Task: estimate the HSE06 + a hydrogenic model with r2SCAN's band mass result for Sc_Cd in wurtzite cadmium(II) sulfide (space group #186) (remark: less sure for a partly filled d or f shell; this method missed its lab check).
Answer: ε(+/0) − Ev 2.20 eV and Ec − ε(+/0) 0.03 eV

Q: What does PBEsol ΔSCF on r2SCAN+rVV10 geometries give for a Cl atom (in ClOS; bonded to S) of reacted SOCl2 (split into ClOS (on Si) and Cl (on Si)) on Si(111) slab with every first-layer Si singly terminated by H (coverage 0.87 per nm²) (remark: not checked against measurements; other products may be lower; less sure, as electrons probably drifted into a level that the hole pulls down)?
A: The Cl 2p3/2 core-level shift (CLS) from the line of Cl bound to S in gas-phase SOCl2 is -1.84 eV.

Task: estimate the HSE06 result for an O-vacancy–Cl complex near the SiO2/Si0.75Ge0.25(001) interface (Si0.75Ge0.25 strained to Si) (0.3 Å into the Si0.75Ge0.25 from interface 1) (remark: one site in one model).
Answer: integrated spin density in charge state -1 0.00 Bohr magnetons, length of the shortest bond formed by the Cl atom, with Si, charge state -1 2.210 angstrom and IAO-based partial atomic charge on Cl at total charge -1 -0.39 e

Task: estimate the PBE0-D3(BJ) on r2SCAN+rVV10 geometries result for the reaction Si-O + HBr → Si-Br + H-O of one molecule with one Si-O bond in amorphous organosilicate dielectric (SiCOH) averaging 0.33 methyl groups per silicon atom (simulated as Si30C10O55H30) (at one 1.63 Å bond picked for a low product, with the attacked Si bonded to 3 O and 1 C, and the leaving O to 2 Si at an angle of 151° to the bond) (remark: barely checked against measurements; the glass is a bond-switching model; probably about 0.2 eV too low, to judge by coupled cluster on molecules).
Answer: ETS (vs. free gas + empty glass) 0.99 eV and barrier to reaction from the molecule's energetically most favourable state beside the bond 0.92 eV

Q: What does HSE06 give for a Na_Mg-Ti_Mg pair in periclase (magnesia) (in its lowest form at each charge) (remark: the supercell may bias an open shell's anisotropy; not checked against measurements)?
A: The hydrostatic strain-induced shift in formation energy for charge state q = 0 at ΔV/V = -1.5% is 95 meV, the hydrostatic strain-induced shift in formation energy for charge state q = 0 at ΔV/V = +1.5% is -92 meV, the E_f(ε) − E_f(0) for charge state q = 0, biaxial strain ε = -2% in the (001) plane, most favorable orientation is 153 meV, the E_f(ε) − E_f(0) for charge state q = 0, biaxial strain ε = +2% in the (001) plane, most favorable orientation is -195 meV, the formation enthalpy change of the defect in charge state 0 with uniaxial loading along [110] to -1% strain, preferred orientation is 31 meV and the formation enthalpy change of the defect in charge state 0 with uniaxial loading along [110] to +1% strain, preferred orientation is -50 meV.

Task: estimate the rev-vdW-DF2 result for the band of the antisymmetric Mo-O stretch of O bonded to Mo (one mode per cell) at the reacting site before the step O-MoO2Cl* + H2O → O-MoO2(OH)* + HCl (earlier: MoO2Cl2 binds at O-H and loses Cl as HCl) on amorphous InGaZnO4 with 6.9 OH per nm² (1.2 nm² cell) (remark: such values missed their lab check in r2SCAN+rVV10; one small patch, and a learned potential made the glass).
Answer: harmonic frequency 909 1/cm

Task: estimate the DD-PBE0 on r2SCAN geometries result for an Sr atom inserted into amorphous AlN (Fermi level at mid-gap) (remark: not checked against measurements; a learned potential made the glass).
Answer: minimum-energy charge state q 2 e

Task: estimate the rev-vdW-DF2 result for the elementary step H2O* + I* → HI* + OH* on Si/Ti-terminated Ti5Si3(0001) (remark: not checked against measurements; the program warned about an electronic state).
Answer: surface reaction energy ΔE, each adsorbate in its own cell 0.62 eV

Task: estimate the r2SCAN+rVV10 on rescaled rev-vdW-DF2 geometries result for the Si-terminated (021) surface of C49-TiSi2 containing one In-on-Ti point defect at a depth of 1.3 Å (axes a < c < b, In relaxes off the site) (remark: the same calculation in rev-vdW-DF2 missed its lab check on pure metals; the real surface would probably be partly covered by its own adatoms).
Answer: formation energy of substitutional In at the Ti site relative to InH3(g) − 3/2 H2(g) and Ti(s) 0.44 eV

Task: estimate the ωB97M-V/SMD//B3LYP-D4 result for the second transition state in the aqueous cleavage of the Si-C bond of Si(OH)3-CH2Si(OH)3 (a cluster model of SiC or SiCO) by acid hydrolysis with H3O⁺ (3 further explicit waters, etchant at 1 mol/L, dissociative path; at this point: Si-C breaks and H transfer).
Answer: Si-C Wiberg bond order (bond to the leaving group) 0.05, q_IAO(central Si) 1.98 e and IAO partial charge of the leaving carbon atom -0.95 e

Task: estimate the LAK on r2SCAN geometries result for an O atom (bonded to 1 In and 2 Ga; 2.36 Å from the defect) at an O vacancy with one H 2.6 Å away (charge -1; as H on metal; the missing O was bonded to 3 In; the metals nearest to the vacant site are In at 1.5 Å, In at 2.0 Å, In at 2.3 Å, Ga at 3.1 Å and Zn at 3.2 Å) in amorphous In-Ga-Zn oxide (In:Ga:Zn = 2:3:1) (remark: such values missed their lab check; a learned potential made the glass; metals trap two of the electrons, and in HSE06 such forms are almost never as stable as charge +1).
Answer: ¹⁷O NMR quadrupolar coupling parameter C_Q 4.86 MHz

Task: estimate the r2SCAN+rVV10 with HSE06 band edges result for Ta_i in rhombohedral bismuth(III) telluride (remark: a lower state may be missing; a further charge may be stable; this method missed its lab check).
Answer: lowest thermodynamically stable charge state 0.00 e